| crystal | symmetry | system | theory | remark | result |
|---|---|---|---|---|---|
| TiMo2S6 | - | sheet | PW91 | - | N(E) within ~0.2 eV of E$_{F}$ 0.263 states/eV per atom |
| Mo$_{2}$Ir | Fm$\bar{3}$m | at 3 GPa | LDA | - | N(E) within ~0.2 eV of E$_{F}$ 0.960 states/eV per atom; mean carrier speed at the Fermi energy 3.876 10⁵ m/s |
| ZrNiSi2 | Pmn21 | - | GGA-PBE | - | N(E) within ~0.2 eV of E$_{F}$ 0.292 states/eV per atom |
| ZnPb3 | P63/mmc | - | LDA | - | N(E) within ~0.2 eV of E$_{F}$ 0.432 states/eV per atom; relative total energy (Fm$\bar{3}$m phase taken as zero) 0.13 meV per atom |
| Ni$_{6}$GaAl | P4/mmm | biaxially strained by +3% in the (001) plane | GGA-PBE | - | N(E) within ~0.2 eV of E$_{F}$ 1.032 states/eV per atom; spin polarization near the Fermi level -26.08 %; maximum spin magnetic moment on a single atom 0.180 μ_B |
| TaC | F$\bar{4}$3m | - | GGA-PBEsol | - | N(E) within ~0.2 eV of E$_{F}$ 0.357 states/eV per atom; mean carrier speed at the Fermi energy 7.009 10⁵ m/s |
| Cu$_{2}$PbGeO$_{4}$ | P$\bar{3}$m1 | - | GGA-PBEsol | - | N(E) within ~0.2 eV of E$_{F}$ 0.383 states/eV per atom |
| WTaSeTe3 | P3m1 | - | vdW-DF2 | - | N(E) within ~0.2 eV of E$_{F}$ 0.541 states/eV per atom |
| TiCo$_{2}$Al | P4/mmm | - | GGA-PBEsol | - | N(E) within ~0.2 eV of E$_{F}$ 0.697 states/eV per atom; mean carrier speed at the Fermi energy 2.809 10⁵ m/s |
| SrPd$_{5}$ | P6/mmm | - | r²SCAN | - | N(E) within ~0.2 eV of E$_{F}$ 0.814 states/eV per atom |
| WTiO$_{4}$ | Cmmm | at 8 GPa | GGA-PBEsol | - | N(E) within ~0.2 eV of E$_{F}$ 0.559 states/eV per atom |
| B1 SiC | - | - | TPSS | - | N(E) within ~0.2 eV of E$_{F}$ 0.122 states/eV per atom |
| CaPd$_{2}$As$_{2}$ | I4/mmm | - | LDA | - | N(E) within ~0.2 eV of E$_{F}$ 0.368 states/eV per atom |
| orthorhombic NiGe | Pnma | under +2.25% shear between [001] and [010] | GGA-PBE | doubtful: the k-mesh, or the interpolation on it, may be too coarse | N(E) within ~0.2 eV of E$_{F}$ 0.309 states/eV per atom |
| hcp Y | - | at 1.5 GPa | revPBE | - | N(E) within ~0.2 eV of E$_{F}$ 1.912 states/eV per atom |
| MnFe$_{5}$ | P2/m | biaxially strained by -1% in the (010) plane | GGA-PBEsol | - | N(E) within ~0.2 eV of E$_{F}$ 1.036 states/eV per atom; spin polarization near the Fermi level 43.26 %; maximum spin magnetic moment on a single atom 2.158 μ_B; energy difference ΔE with respect to the unstrained lattice 3.064 meV per atom; mean biaxial stress (tension positive) -4.713 GPa |
| LiPtCdGa | F$\bar{4}$3m | - | TPSS | - | N(E) within ~0.2 eV of E$_{F}$ 0.295 states/eV per atom; mean carrier speed at the Fermi energy 10.85 10⁵ m/s |
| Hf$_{2}$SSe$_{2}$Te | P3m1 | at 1 GPa | rev-vdW-DF2 | - | N(E) within ~0.2 eV of E$_{F}$ 0.169 states/eV per atom |
| PtAuNi$_{2}$Si$_{2}$ | P3m1 | biaxially strained by -1.5% in the (0001) plane | r²SCAN | - | N(E) within ~0.2 eV of E$_{F}$ 0.392 states/eV per atom; energy difference ΔE with respect to the unstrained lattice 3.926 meV per atom; mean biaxial stress (tension positive) -2.859 GPa |
| HgAlO$_{2}$ | R$\bar{3}$m | at 2 GPa | GGA-PBE | - | N(E) within ~0.2 eV of E$_{F}$ 0.361 states/eV per atom; mean carrier speed at the Fermi energy 3.669 10⁵ m/s |
| HfZrC$_{2}$ | R$\bar{3}$m | - | GGA-PBE | - | N(E) within ~0.2 eV of E$_{F}$ 0.144 states/eV per atom |
| GePbCSn | P3m1 | - | AM05 | - | N(E) within ~0.2 eV of E$_{F}$ 0.498 states/eV per atom; mean carrier speed at the Fermi energy 6.776 10⁵ m/s |
| Ta$_{2}$SiGe | Pmm2 | +1% axial strain in the [010] direction | WC | - | N(E) within ~0.2 eV of E$_{F}$ 0.357 states/eV per atom; mean carrier speed at the Fermi energy 7.062 10⁵ m/s |
| Sc$_{2}$Ta$_{2}$GaAs | F222 | biaxially strained by +1.6% in the (010) plane | GGA-PBE | doubtful | N(E) within ~0.2 eV of E$_{F}$ 0.384 states/eV per atom |